As$_{8}$Se$_{3}$ in R$\bar{3}$m, no. 166, Cl$_\text{Se}$ (6-fold site), 1 in 12 by r²SCAN+D3(BJ) → density of states within about 0.4 eV of the Fermi energy 0.211 states/eV per atom
Pt$_{2}$Ni$_{2}$Cu$_{2}$Al$_{9}$ in P3m1, no. 156, Ni$_\text{i}^{0}$, 45-atom cell by DFT-PBEsol → density of states within about 0.4 eV of the Fermi energy 0.243 states/eV per atom
Mo12PtGe3 in Pmmm, Sn substituting for Ge (site 2 of 2), 1 in 6 by r²SCAN+SOC → density of states within about 0.4 eV of the Fermi energy 0.516 states/eV per atom
Ag$_{2}$CuNTe$_{4}$ in P$\bar{4}$2$_{1}$m, no. 113 by DFT (r2SCAN) → density of states within about 0.4 eV of the Fermi energy 0.481 states/eV per atom
Ba3Cu2Fe2O5Se2 in Fmmm, Pb substituting for Cu, 1 in 4 by DFT (r2SCAN) (remark: not the ground state) → density of states within about 0.4 eV of the Fermi energy 0.174 states/eV per atom, spin polarization near E$_{F}$ -79.92 %, total spin magnetic moment of the cell 18.93 μB, maximum site-projected spin moment 3.788 μB
ZrCu$_{9}$Zn$_{2}$ in C2/m, no. 12, Zr$_\text{Zn}^{0}$, 36-atom cell by HISS → density of states within about 0.4 eV of the Fermi energy 0.339 states/eV per atom
VWMoRu in F-43m, neutral Mo vacancy, 32-atom cell by DFT (r2SCAN) → density of states within about 0.4 eV of the Fermi energy 0.973 states/eV per atom
Ti$_{2}$CuAl$_{3}$ in P6$_{3}$/mmc, no. 194 by hybrid DFT (HSE06) → density of states within about 0.4 eV of the Fermi energy 0.361 states/eV per atom, spin polarization near E$_{F}$ -34.03 %, maximum site-projected spin moment 0.819 μB